Simulation summary

Within EAM (force field), Al2Co5Ni (I4/mmm) is found to have a lowest zone-center optical phonon frequency (negative if imaginary) of 96.70 cm-1.
Within rVV10, C24H20O4 (P2_1/c) (under 4 GPa pressure) is found to have a lowest zone-center optical phonon frequency (negative if imaginary) of 33.33 cm-1.
Within HSE, ScMn2Ga4 (I4/mmm) (remark: doubtful) is found to have a lowest zone-center optical phonon frequency (negative if imaginary) of 71.31 cm-1.
GeBi2Te4 (I-4m2) was studied in SevenNet-l3i5 (machine-learned potential), where its lowest zone-center optical phonon frequency (negative if imaginary) equals -80.67 cm-1.
Within PET-OMat-S (machine-learned potential), PbCu2SiTe4 (I222) is found to have a lowest zone-center optical phonon frequency (negative if imaginary) of -47.57 cm-1.
Within SevenNet-0 (machine-learned potential), Mn4Fe5Si3 (Imm2) is found to have a lowest zone-center optical phonon frequency (negative if imaginary) of 65.57 cm-1.
Ag5Pt4Ni (Pmmm) was studied in EAM (force field), where its lowest zone-center optical phonon frequency (negative if imaginary) equals 31.84 cm-1.
La4BiAs2Te (P2/m) was studied in HSE12, where its lowest zone-center optical phonon frequency (negative if imaginary) equals 65.18 cm-1.
Tl2HCl (P4/mmm) was studied in PET-OMAD-S (machine-learned potential), where its lowest zone-center optical phonon frequency (negative if imaginary) equals -462.9 cm-1.
Within MACE-MPA-0 (machine-learned potential), Fe8GaP4 (I4/m) is found to have a lowest zone-center optical phonon frequency (negative if imaginary) of 101.5 cm-1.
Within DFT-LDA, AgSnBi (I4mm) is found to have a lowest zone-center optical phonon frequency (negative if imaginary) of 31.65 cm-1.
Within r²SCAN, LaCoPb (P4/nmm) (remark: doubtful) is found to have a lowest zone-center optical phonon frequency (negative if imaginary) of 63.86 cm-1.